crystal, case, functional, isotropic ¹⁷O hyperfine coupling a [MHz], axial ¹⁷O hyperfine coupling b (A∥ = a + 2b) [MHz], quadrupole coupling eQVzz/h of ¹⁷O [MHz], field-gradient asymmetry η, net spin on the atom (in its Voronoi cell) [electrons], net s spin on the atom (in its PAW sphere) [electrons]
baddeleyite-type HfO2, "defect pair of N substituting for O and Sn substituting for Hf (NO–SnHf), charge +2, spin 1/2, on the O site with 3 Hf at a mean 2.08 Å, about C1 symmetry, nucleus: O with 1 N at 1.39 Å and 3 Hf at 2.25 to 2.28 Å, 1.39 Å from the atom with the most spin", HSE06, -12.7, -21.2, -11.6, 0.49, 0.112, 0.002